Calculated properties

Task: estimate the CCSD(T)//ωB97X-D3(BJ) result for the gas-phase dissociative electron attachment e⁻ + CoCp(N2) → Co(N2)⁻ + Cp (remark: not checked against measurements; some of this molecule's thresholds have a large triples correction; spin-contaminated).
Answer: 0 K thermochemical threshold energy 3.16 eV

Q: What does ωB97M-V//ωB97X-D3(BJ) give for the gas-phase dissociative ionization e⁻ + Zr(NMe2)3(OSiH3) → Zr(NMe2)2(OSiH3) + NMe2⁺ (rearranged) + 2 e⁻ (remark: not checked against measurements)?
A: The 0 K thermochemical threshold energy is 9.55 eV.

Task: estimate the PBE0-D3(BJ)//ωB97X-D3(BJ) result for the gas-phase dissociative electron attachment e⁻ + YPhCl2 → YPhCl⁻ (rearranged) + Cl (remark: not checked against measurements).
Answer: 0 K thermochemical threshold energy 4.22 eV

Task: estimate the PBE0-D3(BJ)//ωB97X-D3(BJ) result for the gas-phase dissociative ionization e⁻ + MoCl(NCMe)2 → Mo(NCMe)2⁺ (rearranged) + Cl + 2 e⁻ (NCMe: acetonitrile) (remark: not checked against measurements).
Answer: 0 K thermochemical threshold energy 9.95 eV